According to r2SCAN+rVV10 on r2SCAN geometries, one impact of a neutral 25 eV Ar atom on Si(111) with one chemisorbed chlorine atom on every atop site (normal incidence, aim point 0.1 Å from the highest-lying Si, line–atom distances 0.10 Å (Cl, 2.1 Å above top) and 0.10 Å (Si, at top), 0 K slab) (remark: not checked against measurements; one trajectory, not a mean) has a lasting energy change (of the relaxed slab and whatever left it, at rest, over the untouched slab and the free projectile) of 7.07 eV.